DFT results

We ran MACE-MPA-0 (machine-learned potential) on the (0001) surface of hexagonal Gd2O3 (P-3m1) (5.8 Å film) and found that its surface energy σ is 0.79 J/m².

When the (0001) surface of Ag3CuIn3 (P63/mmc) (11.2 Å film) is calculated with HSEsol (remark: doubtful: it includes the strain energy of another functional's geometry), the surface energy σ is 0.87 J/m².

We ran HSE06 on the (10-10) face of Sc3Ru2IrAl3 (P-62m) (11.7 Å film) (remark: doubtful: it includes the strain energy of another functional's geometry) and found that its surface energy σ is 1.64 J/m².

When the (010) surface of IrPdSi2 (Pmc21) (6.1 Å film) is calculated with r2SCAN+SOC, the surface energy σ is 1.99 J/m².

We ran HSE06 on the (110) face of NiPS (P21/c) (7.7 Å film) (remark: doubtful: it includes the strain energy of another functional's geometry) and found that its surface energy σ is 0.71 J/m².

We ran PET-OMAD-S (machine-learned potential) on the (111) face of Cs2WBr6 (Fm-3m) (18.3 Å film) and found that its surface energy σ is 0.07 J/m².

We ran MACE-MPA-0 (machine-learned potential) on the (001) face of TlCl (Fm-3m) (12.7 Å film) and found that its surface energy σ is 0.08 J/m².

We ran SevenNet-l3i5 (machine-learned potential) on the (10-10) face of Ca6NiSb2 (P-62m) (21.4 Å film) and found that its surface energy σ is 0.38 J/m².

We ran HSE06 on the (10-10) face of HfMoSi (P-62m) (18.2 Å film) (remark: doubtful: it includes the strain energy of another functional's geometry) and found that its surface energy σ is 2.50 J/m².

We ran HSE06 on the (010) face of BaAs3 (P21/c) (11.7 Å film) (remark: doubtful: it includes the strain energy of another functional's geometry) and found that its surface energy σ is 0.47 J/m².

When the (010) face of La4RuAu (C2/c) (12.7 Å film) is calculated with HSE06 (remark: doubtful: it includes the strain energy of another functional's geometry), the surface energy σ is 0.58 J/m².

When the (110) face of TaW5Mo4 (P4/mmm) (4.5 Å film) is calculated with r2SCAN, the surface energy σ is 3.16 J/m².